Task: estimate the DFT (PBEsol) result for tetragonal MoWO₆ in P4mm (-2.4% biaxial (001) strain at constant perpendicular cell length) (remark: doubtful).
Answer: smallest first-neighbour distance of molybdenum 1.710 Å